Simulation summary

crystal  symmetry  theory  MLIP-relaxed volume [Å³/atom]  formation energy from a machine learning potential at its own optimized geometries [eV/atom]  energy relative to competing phases from a machine-learning potential at its own optimized geometries [meV per atom]
Ba2IrO5  P4/mmm  the learned potential PET-MAD, at its own relaxed structure and not DFT's  16.73  -1.964  63
Tl2Cu8S7  I-4m2  the learned potential PET-MAD, at its own relaxed structure and not DFT's  17.95  -0.315  -3
Rb2ScReH6  Fm-3m  the learned potential PET-MAD, at its own relaxed structure and not DFT's  12.91  0.027  454
rhombohedral BaLa₂Si₂O₈  #166  the learned potential PET-MAD, at its own relaxed structure and not DFT's  13.16  -3.434  55